Calculated properties

We ran SevenNet-0 (machine-learned potential) on TaAlSe₃S in C2/m (remark: doubtful: it includes the strain energy of another functional's geometry) and found that its E_f is -0.83 eV atom⁻¹.

We ran GGA-PBEsol on Mg_Ga in Ga₂InAs₂Sb in I-4m2 (1 in 10) (remark: doubtful) and found that its total spin moment ms of the cell is 0.213 Bohr magnetons and its largest local magnetic moment (spin contribution) is 0.025 Bohr magnetons.